First-principles data

rhombohedral InGaSSe in R3m, no. 160, +3% [11-20] uniaxial strain, lateral dimensions fixed by DFT (LDA) => CBM effective mass 0.09 m_e
tetragonal ordered Sc0.5Al0.5N in P4/mmm, no. 123, (001) biaxial strain, ε = -1% by DFT-PBE => lowest optical-branch frequency at the BZ center (negative for an imaginary mode) 49.58 cm⁻¹
tetragonal In2AsAlN4 in I-42m, no. 121 by PET-MAD-S 1.6 (machine-learned potential) => lowest optical-branch frequency at the BZ center (negative for an imaginary mode) -121.3 cm⁻¹
rhombohedral NaInSe2 in R-3m, no. 166, -1.2% strain applied along the [1-100] axis by PET-OMat-S+D3(BJ) (machine-learned potential) (remark: without LO-TO splitting) => highest-frequency Γ mode without LO–TO splitting 207 cm⁻¹
Cd4ZnTe5 in R3m by DFT-PBEsol => bulk elastic modulus 44 GPa
orthorhombic Ta3VO10 in Pmm2, no. 25 by PET-MAD-S 1.6 (machine-learned potential) => mean atomic volume 12.1 Å3/atom
cubic perovskite CsCdF3 in Pm-3m, -1% biaxial strain in the (001) plane by DFT (LDA) => calculated minimum direct energy gap 4.111 eV
monoclinic OsIrSe4 in P2/m, no. 10 by optB88-vdW (remark: doubtful: it includes the strain energy of another functional's geometry) => formation enthalpy -0.09 eV/atom